- NbTe4 (space group P4/mcc): DFT-PBE (remark: without LO-TO splitting) top optical phonon 217 cm-1